Computed values

| compound | system | theory | remark | minimum P-Ti distance between adsorbate P and surface Ti [Å] | largest change in P-H bond length on adsorption [Å] |
|---|---|---|---|---|---|
| PH3 on the pristine TiO2-terminated (001) surface of tetragonal SrTiO3 | molecular adsorption, coverage 0.83 nm⁻² | r²SCAN+rVV10 | the real surface's reconstruction is left out | 2.67 | -0.011 |